DFT results

Q: What does r2SCAN with semicore states give for an In atom (bonded to 6 O at 2.14 to 2.28 Å) in a-InGaZnO (In:Ga:Zn = 2:1:1) (sample 5, generated by quenching, no defect introduced) (remark: such values missed their lab check, which had only other elements; a learned potential made the glass)?
A: The C_Q(¹¹⁵In) is 165 MHz.